CuI_ads → Cu_ads + I_ads on θ-CuAl₂(001), Al-terminated
functional: RPBE//rev-vdW-DF2
remark: the saddle has no imaginary mode on a rigid slab; the surface itself rearranges
forward activation barrier from the adsorbed reactant: 0.42 eV
apparent activation energy relative to the gas-phase reactant: -2.13 eV

Cl occupying the oxygen site in amorphous 1:1:4 In-Ga-Zn oxide, O site, original bond lengths 1.84 Å (Ga), 1.99 Å (Zn), 2.18 Å (In), 2.25 Å (Zn)
functional: DD-PBE0
remark: a learned potential made the glass; not checked against measurements; one site in one model
V_O filling energy per ½Cl₂ (charge 0 vacant, +1 occupied, ε_F at the CBM, negative if energy is released): -1.48 eV
V_O filling energy per ½Cl₂ (charge +2 vacant, +1 occupied, ε_F at the CBM, negative if energy is released): -2.65 eV

the gas-phase dissociation BH(OtBu) → BH + OtBu
functional: ωB97M-V//ωB97X-D3(BJ)
remark: not checked against measurements
bond cleavage energy at 0 K: 5.09 eV

In-Ga-Zn oxide (amorphous, 1:1:2 metal atomic ratio), Ga atom (bonded to 5 O; 3.65 Å from the defect) at interstitial H (charge -1; as H on metal; nearest metals Zn at 1.7 Å, In at 1.9 Å, Zn at 2.3 Å, Zn at 2.9 Å and Ga at 3.1 Å)
functional: r2SCAN
remark: not checked against measurements; a learned potential made the glass; usually not the lowest form at this charge; includes a lasting rearrangement of the glass; without the cell's charged background, about 0.2 eV higher per unit of positive charge; with the core hole its sign may differ
initial-state Ga 1s binding energy relative to the average for gallium in the defect-free film: 0.42 eV
ΔE_B(Ga 1s, initial state) with respect to the same site in the defect-free cell: -0.03 eV

InNi₂Sc (Fm-3m), (001) single crystal, transport along [110], fully diffuse surface scattering (p = 0)
functional: r2SCAN + a Boltzmann size-effect model
remark: not checked against measurements; its bulk resistivity comes from a calculation that missed its lab check
electrical resistivity as a 5 nm thin film at 295 K: 21.1 uOhm cm
electrical resistivity as a 10 nm thin film at 295 K: 18.0 uOhm cm
electrical resistivity as a 20 nm thin film at 295 K: 16.3 uOhm cm

free-standing monolayer GaS with one S vacancy in the upper face, 63-atom supercell of the sheet
functional: r2SCAN+rVV10
highest filled level relative to the vacuum (upper face): -6.12 eV
lowest empty level relative to the vacuum (upper face): -4.05 eV

wurtzite GaN (P63mc), interstitial F next to interstitial H, charge +1, spin 1/2, about C1 symmetry, nucleus: Ga with 4 N at 1.90 to 1.94 Å, 1.9 Å from the atom with the most spin
functional: DD-PBE0 on HSE06 geometries
remark: a lower, rearranged state exists; the isotropic part lacks core polarization
A_iso(⁶⁹Ga): -79.1 MHz
axial hyperfine coupling constant b of ⁶⁹Ga (with A∥ = a + 2b): 3.44 MHz

epitaxial Ti strained to the in-plane lattice of Pd(100)
functional: RPBE
remark: the same calculation in r2SCAN+rVV10 missed its lab check on wetting; the program warned about an electronic state; the slab's magnetism may be an artefact
energy per atom to add ML 1, referenced to strain-free bulk metal (negative if wetting): -0.30 eV
formation energy per atom of monolayer 3 relative to the unstrained bulk metal: 0.12 eV
energy per unit area to cover the bare substrate with one monolayer taken from the bulk metal: -0.61 J/m^2
average energy per atom to desorb the whole first monolayer as free atoms: 5.12 eV
burial energy per atom of the first monolayer, below the substrate's top layer: -1.45 eV

L10 CdPd
functional: RPBE + Boltzmann transport with electron-phonon scattering
remark: the same calculation in r2SCAN missed its lab check on Hall coefficients for a constant mean free path; the functionals disagree on the Hall coefficient's sign
low-field ordinary Hall constant at 295 K for a field applied along the a direction (positive if hole-like): -0.522 ×10⁻¹⁰ m³/C
ordinary Hall coefficient R_0 in the low-field limit (T = 295 K, H ∥ c, negative for electrons): 0.623 ×10⁻¹⁰ m³/C
orientationally averaged weak-field ordinary Hall coefficient at 295 K: -0.140 ×10⁻¹⁰ m³/C
Hall mobility μ_H limited by electron-phonon scattering (T = 295 K, from orientationally averaged quantities): 3.7 cm²/Vs

missing O atom with N added, near the boundary of amorphous SiO₂ on amorphous InGaZnO₄, in the amorphous InGaZnO₄, 1.2 Å away from interface 2
functional: HSE06
remark: one site in one model; a metastable level; includes a wider rearrangement of the stack; this method missed its lab check
E_t − E_v (+2/+1), a-InGaZnO₄: 1.50 eV
E_t − E_v (+1/0), a-InGaZnO₄: 1.05 eV

the reaction SiCl2F* → SiClF* + Cl* on Si-terminated C49-TiSi2(021) (axes a < c < b)
functional: harmonic transition-state theory on rev-vdW-DF2
remark: this method missed its lab check on barriers; the barrier may be too low, as DFT didn't follow the whole path
log10 of the forward rate coefficient in s⁻¹ at 200 °C: 8.4
log10 of the forward rate coefficient in s⁻¹ at 300 °C: 9.1
log10 of the forward rate coefficient in s⁻¹ at 400 °C: 9.7
log10 of the reverse rate constant in s⁻¹ at 300 °C, per site at unit coverages: 4.4

ordered Ge₀.₂₅Si₀.₇₅ (P-4m2), Ta dopant on a Si site, chemically ordered alloy, 2g lattice site, coordination shell of 2 Si and 2 Ge with mean radius 2.38 Å, chemical potential limit most favourable to the defect (Ta: -1.38 eV, Si: 0 eV, pure elements taken as zero)
functional: r2SCAN with HSE06 band edges
remark: the defect may not keep this charge in a larger cell; not checked against measurements
formation energy E_f of the defect with charge -2 for a Fermi level at the top of the valence band: 7.14 eV

W (Im-3m), randomly placed interstitial B atoms, 6.0 per 100 lattice sites
functional: LDA on PBEsol geometries
density of states at the Fermi level: 0.52 states/(eV atom)

YNb6Sn6 (P6/mmm), r2SCAN structure
functional: HSE06
ballistic-limit conductance per cross-sectional area, current crossing the (0001) plane: 0.137 ×10¹⁵ S/m²
ballistic-limit conductance per cross-sectional area, current crossing the (10-10) plane: 0.157 ×10¹⁵ S/m²
ballistic-limit conductance per cross-sectional area, current crossing the (11-20) plane: 0.160 ×10¹⁵ S/m²
ballistic-limit conductance per cross-sectional area, current crossing the (10-11) plane: 0.155 ×10¹⁵ S/m²

RuAl (Pm-3m), free-standing 1.52 nm diameter [110] nanowire, 58 atoms per repeat, as Al29Ru29
functional: RPBE on rescaled r2SCAN geometries
remark: functionals differ widely on its moments
max. site magnetic moment: 0.83 μ_B
lowest site magnetic moment (largest moment taken as positive): -0.11 μ_B
net total of the atom-resolved magnetic moments (58-atom cell): 3.42 μ_B

polar orthorhombic (Pca2_1) ZrO₂, Al on 3.12% of cation sites, Sc on 3.12% of cation sites, compensating O vacancies on 1.56% of O sites, 0 GPa, one Zr₃₀AlScO₆₃ quasirandom supercell, spatially uniform +P to −P switching, cross-plane oxygen motion through Pbcm
functional: LDA
remark: the same calculation in r2SCAN+rVV10 missed its lab check; real films switch at far lower fields
ideal coercive field from the steepest point of the switching energy profile, forward: 14.8 MV/cm
E_c,int from the path's maximum slope, backward direction: 14.6 MV/cm

amorphous HfO₂ with 6.7 OH/nm², reaction C2F3O2* + H* → CF3COOH at a full inhibitor layer of CF3COOH (bound by CF3COOH + OH* → C2O2F3* + H2O; 4.2 per nm²), lateral cell area: 1.19 nm²
functional: transition-state theory on optB88-vdW//r2SCAN+rVV10
remark: r2SCAN+rVV10 missed its lab check on layers' densities and losses; an upper limit; one patch of a glass that a learned potential made
forward activation energy from the Arrhenius equation at 250 °C: 1.49 eV
decadic logarithm of the rate constant for the forward step in s⁻¹ at 250 °C: -1.6

MoCl₄ + SiF₂ → Mo(SiClF₂)Cl₃ (insertion, gas phase)
functional: ωB97X-D3(BJ)
r(Mo···Cl) in the product (cleaved bond): 3.69 angstrom
MBO of the broken Mo–Cl bond in the product: 0.05
r(Mo–Si) for the bond formed in the product: 2.44 angstrom
Mayer bond order between the newly bonded Mo and Si atoms in the product: 1.03
r(Si–Cl) for the bond formed in the product: 2.03 angstrom
Mayer bond order between the newly bonded Si and Cl atoms in the product: 1.20

amorphous InGaZnO₄ (a-InGaZnO₄), Zn atom (bonded to 4 O; 3.84 Å from the defect) at an O vacancy holding one H (charge -1; as H on metal; the missing O was bonded to 1 Ga and 3 Zn; nearest metals Zn at 1.8 Å, Zn at 1.9 Å, Zn at 2.0 Å, Ga at 3.0 Å and In at 3.3 Å)
functional: LAK on r2SCAN geometries
remark: such values missed their lab check; a learned potential made the glass; it may ionize in a larger cell; metals trap two of the electrons, and in HSE06 such forms are almost never as stable as charge +1
⁶⁷Zn quadrupolar coupling constant C_Q: -16.4 MHz

gas-phase reaction W(iPr)F5 → WF5 + iPr
functional: CCSD(T)//PBE0-D3(BJ)
bond-breaking enthalpy at 298 K: 189.5 kJ mol⁻¹

gas-phase dissociation GaMe(NHtBu) → GaMe + NHtBu
functional: ωB97M-V//ωB97X-D3(BJ)
remark: not checked against measurements
bond cleavage energy at 0 K: 1.79 eV

TiO₂ in the brookite structure with substitution of 4 Te for Ti per 8 f.u., SQS, no configurational averaging, zero stress, space group: P1
functional: HSE06 on r2SCAN+rVV10 geometries
remark: not checked against measurements; the brookite cell's phonons weren't tested
calculated energy band gap: 3.60 eV

gas-phase reaction Si(OiPr)4 + H2S → Si(OiPr)3(SH) + iPrOH
functional: PBE0-D3(BJ)
remark: not checked against measurements
reaction enthalpy at 298 K: 50.7 kJ mol⁻¹
entropy of reaction at 298 K and 1 bar: 46 J/(mol K)

bixbyite In₂O₃, complex of a N dopant on an O site and a C dopant on an O site, most favourable atomic arrangement for each defect charge
functional: DD-r2SCAN
remark: not checked against measurements
P_min (q = +3, E_F at VBM), lowest principal value of the elastic dipole tensor P_ij (P > 0 for expansion): 12.6 eV
median eigenvalue of P_ij for q = +3 and E_F = E_v (positive = lattice expansion): 13.5 eV
largest principal value of the elastic dipole tensor in charge state +3 with the Fermi level at the VBM (positive for lattice expansion): 16.7 eV